Simulation summary

ScY2Sb3 (C2/m); r2SCAN+rVV10; interband ε2 (0.5 eV) 3.3; interband ε2 (0.75 eV) 0.73; interband ε2 (1 eV) 12; interband ε2 (1.25 eV) 16; interband ε2 (1.5 eV) 15; interband ε2 (2 eV) 13
KUS2 (R-3m); r2SCAN+rVV10; interband ε2 (0.5 eV) 16; interband ε2 (0.75 eV) 6.7; interband ε2 (1 eV) 4.7; interband ε2 (1.25 eV) 2.8; interband ε2 (1.5 eV) 4.7; interband ε2 (2 eV) 1.3
GaZn2Ta (P4/mmm); r²SCAN; interband ε2 (3 eV) 17; interband ε2 (5 eV) 13
In3RuY2 (P6_3/mmc); r²SCAN; interband ε2 (0.5 eV) 29; interband ε2 (0.75 eV) 36; interband ε2 (1 eV) 42; interband ε2 (1.25 eV) 26; interband ε2 (1.5 eV) 27; interband ε2 (2 eV) 19
In6Ni4Ca (I-42m); r²SCAN; interband ε2 (3 eV) 18; interband ε2 (5 eV) 6.8
MnEuNH2 (P4/mmm); r²SCAN; interband ε2 (0.5 eV) 44; interband ε2 (0.75 eV) 18; interband ε2 (1 eV) 14; interband ε2 (1.25 eV) 11; interband ε2 (1.5 eV) 9.7; interband ε2 (2 eV) 8.1
Sc2Y (Cmcm); r²SCAN; interband ε2 (0.5 eV) 23; interband ε2 (0.75 eV) 29; interband ε2 (1 eV) 28; interband ε2 (1.25 eV) 25; interband ε2 (1.5 eV) 20; interband ε2 (2 eV) 19
Sn3Ba7N2 (Cmmm); r²SCAN; interband ε2 (3 eV) 11; interband ε2 (5 eV) 4.4